Calculations on Pd [Fm$\bar{3}$m] with PW91 yield a density of states within about 0.2 eV of the Fermi level of 2.213 states/eV per atom and a mean Fermi velocity of 2.728 10⁵ m/s.
With rVV10, we obtain for GeSiS$_{2}$Se$_{2}$ [P1] (P1 site ordering, fraction of unlike pairs = 58%) (remark: doubtful: it includes the strain energy of another functional's geometry) an energy relative to the C2 order with 67% unlike pairs of 1.005 meV/atom.
With PBEsol, we obtain for La$_{3}$FeAl$_{2}$O$_{9}$ [P4/mmm] (+2.4% biaxial (001) strain at constant perpendicular cell length) a magnetic moment of 0.16 μB/atom.
Calculations on Re4SSeTe6 [P3m1] with rev-vdW-DF2 yield a volume of 23.9 Å³/atom.
With PBEsol, we obtain for HfZrTi$_{2}$S$_{8}$ [Pm] (ε$_{biax}$ = -1.2% in the (001) plane) (remark: doubtful) an electron effective mass of 0.39 m_e.
With PBE, we obtain for Ge$_{2}$C$_{3}$ [R$\bar{3}$m] a volume of 11.1 Å³/atom.
With PBEsol, we obtain for MgCdNF [P$\bar{6}$m2] (pressure: 5 GPa) a density of 5.072 g/cm³, a mean distance to the nearest neighbour of 2.168 Å and a mean distance from the Mg site to its first shell of neighbours of 2.168 Å.
Calculations on a sheet of WS2 with LDA (remark: without LO-TO splitting) yield a highest zone-center phonon of 443 cm-1.